First-principles data

| compound | symmetry | functional | remark | result |
|---|---|---|---|---|
| Ba5Au2O8 | I4/mmm | r²SCAN | - | hole mass in the heaviest direction 2.41 mₑ; holes' distance to the next band at their edge 0.02 eV; electrons' least distance to the next band, among the states near their edge 0.82 eV; holes' least distance to the next band, among the states near their edge 0.01 eV; distance from the electrons' edge to the other spin's 0.00 eV; distance from the holes' edge to the other spin's 0.00 eV |
| orthorhombic CuHfNaS2Se | No. 63 | r²SCAN | or more | hole mass in the heaviest direction 50 mₑ |
| trigonal GaGeSe | No. 164 | r2SCAN+rVV10 | or more | hole mass in the heaviest direction 50 mₑ |
| AgSbCl6 | R-3 | r2SCAN+rVV10 | - | hole mass in the heaviest direction 8.03 mₑ; holes' distance to the next band at their edge 0.08 eV; electrons' least distance to the next band, among the states near their edge 3.90 eV; holes' least distance to the next band, among the states near their edge 0.00 eV; greatest mass of either carrier in any direction 8.03 mₑ; greater of the two carriers' density-of-states masses 14.34 mₑ |
| T2-MgAl2C2 | P-3m1 | r2SCAN+rVV10 | - | hole mass in the heaviest direction 1.74 mₑ; holes' distance to the next band at their edge 0.46 eV; electrons' least distance to the next band, among the states near their edge 2.04 eV; holes' least distance to the next band, among the states near their edge 0.18 eV; limited density-of-states mass of the electrons 1.27 mₑ |
| monoclinic GaAlO3 | C2/m | r²SCAN | - | hole mass in the heaviest direction 6.71 mₑ; holes' distance to the next band at their edge 0.68 eV; electrons' least distance to the next band, among the states near their edge 2.21 eV; holes' least distance to the next band, among the states near their edge 0.32 eV |
| spinel Ga2O4Zn | No. 227 | r²SCAN | - | hole mass in the heaviest direction 2.07 mₑ; holes' distance to the next band at their edge 0.37 eV; electrons' least distance to the next band, among the states near their edge 3.52 eV; holes' least distance to the next band, among the states near their edge 0.00 eV |
| rhombohedral GaSSi | No. 166 | r2SCAN+rVV10 | - | hole mass in the heaviest direction 0.93 mₑ; holes' distance to the next band at their edge 0.06 eV; electrons' least distance to the next band, among the states near their edge 0.99 eV; holes' least distance to the next band, among the states near their edge 0.00 eV; mean electron mass within the layers 0.20 mₑ |
| orthorhombic Al3Sb3Se2Zn2 | No. 44 | r2SCAN+rVV10 | - | hole mass in the heaviest direction 11.09 mₑ; density-of-states mass of the holes 0.71 mₑ; holes' distance to the next band at their edge 0.72 eV; holes' least distance to the next band, among the states near their edge 0.43 eV; mean mass of the heavier carrier 0.30 mₑ |
| cubic Cl2Hg3Te2 | No. 199 | r2SCAN+rVV10 | - | hole mass in the heaviest direction 2.24 mₑ; holes' distance to the next band at their edge 0.11 eV; electrons' least distance to the next band, among the states near their edge 0.00 eV; holes' least distance to the next band, among the states near their edge 0.01 eV; greatest mass of either carrier in any direction 2.24 mₑ; greater of the two carriers' density-of-states masses 8.93 mₑ |
| rhombohedral GeInS | No. 166 | r2SCAN+rVV10 | - | hole mass in the heaviest direction 1.47 mₑ; holes' distance to the next band at their edge 0.14 eV; electrons' least distance to the next band, among the states near their edge 1.15 eV; holes' least distance to the next band, among the states near their edge 0.04 eV; distance from the electrons' edge to the other spin's 0.00 eV; distance from the holes' edge to the other spin's 0.00 eV |
| tetragonal BrOSb | No. 129 | r²SCAN | - | hole mass in the heaviest direction 3.03 mₑ; holes' distance to the next band at their edge 0.69 eV; electrons' least distance to the next band, among the states near their edge 0.39 eV; holes' least distance to the next band, among the states near their edge 0.25 eV; distance from the electrons' edge to the other spin's 0.00 eV; distance from the holes' edge to the other spin's 0.00 eV |
| orthorhombic Cu2KNbS4 | No. 40 | r2SCAN+rVV10 | - | hole mass in the heaviest direction 4.74 mₑ; holes' distance to the next band at their edge 0.61 eV; electrons' least distance to the next band, among the states near their edge 0.00 eV; holes' least distance to the next band, among the states near their edge 0.04 eV |
| orthorhombic IInS | No. 59 | r2SCAN+rVV10 | - | hole mass in the heaviest direction 4.55 mₑ; holes' distance to the next band at their edge 0.37 eV; electrons' least distance to the next band, among the states near their edge 0.39 eV; holes' least distance to the next band, among the states near their edge 0.14 eV; distance from the electrons' edge to the other spin's 0.00 eV; distance from the holes' edge to the other spin's 0.00 eV |
| hexagonal AgAs2Ba2Li | No. 187 | r2SCAN+rVV10 | - | hole mass in the heaviest direction 1.15 mₑ; holes' distance to the next band at their edge 0.00 eV; electrons' least distance to the next band, among the states near their edge 0.14 eV; holes' least distance to the next band, among the states near their edge 0.00 eV; mean mass of the heavier carrier 0.42 mₑ; contrast between the electrons' and the holes' directions 1.5 |
| tetragonal AsAu2K5O4 | No. 111 | r2SCAN+rVV10 | or more | hole mass in the heaviest direction 50 mₑ |
| trigonal Li2MnN2 | No. 164 | r²SCAN | - | hole mass in the heaviest direction 3.97 mₑ; holes' distance to the next band at their edge 0.06 eV; electrons' least distance to the next band, among the states near their edge 0.82 eV; holes' least distance to the next band, among the states near their edge 0.00 eV |
| CuScTe2 | P3m1 | r2SCAN+rVV10 | - | hole mass in the heaviest direction 0.70 mₑ; holes' distance to the next band at their edge 0.01 eV; electrons' least distance to the next band, among the states near their edge 1.10 eV; holes' least distance to the next band, among the states near their edge 0.00 eV; complexity factor of the electrons 4.9 |
| CaMn2P2 | P-3m1 | r²SCAN | - | hole mass in the heaviest direction 1.42 mₑ; holes' distance to the next band at their edge 0.00 eV; electrons' least distance to the next band, among the states near their edge 0.96 eV; holes' least distance to the next band, among the states near their edge 0.00 eV |
| orthorhombic AsP | No. 36 | r²SCAN | - | hole mass in the heaviest direction 1.30 mₑ; holes' distance to the next band at their edge 1.81 eV; electrons' least distance to the next band, among the states near their edge 1.26 eV; holes' least distance to the next band, among the states near their edge 1.50 eV; hole mass in the lightest direction within the layers in r2SCAN 0.28 mₑ; ratio of the heaviest to the lightest hole mass within the layers in r2SCAN 4.7 |
| orthorhombic IInO | No. 59 | r²SCAN | - | hole mass in the heaviest direction 44.29 mₑ; holes' distance to the next band at their edge 0.17 eV; electrons' least distance to the next band, among the states near their edge 2.09 eV; holes' least distance to the next band, among the states near their edge 0.00 eV; mean hole mass within the layers in r2SCAN 0.67 mₑ |
| orthorhombic AgBiBr4 | No. 74 | r2SCAN+rVV10 | - | hole mass in the heaviest direction 31.3 mₑ; holes' distance to the next band at their edge 0.00 eV; electrons' least distance to the next band, among the states near their edge 0.79 eV; holes' least distance to the next band, among the states near their edge 0.00 eV; greatest mass of either carrier in any direction 31.3 mₑ; greater of the two carriers' density-of-states masses 6.33 mₑ |
| LiFeSe2 | I-42d | r2SCAN+rVV10 | - | hole mass in the heaviest direction 1.09 mₑ; holes' distance to the next band at their edge 0.23 eV; electrons' least distance to the next band, among the states near their edge 0.17 eV; holes' least distance to the next band, among the states near their edge 0.16 eV |
| tetragonal BrIIn2 | No. 123 | r2SCAN+rVV10 | - | hole mass in the heaviest direction 0.38 mₑ; holes' distance to the next band at their edge 1.44 eV; electrons' least distance to the next band, among the states near their edge 0.05 eV; holes' least distance to the next band, among the states near their edge 0.97 eV; mean mass of the heavier carrier 0.38 mₑ |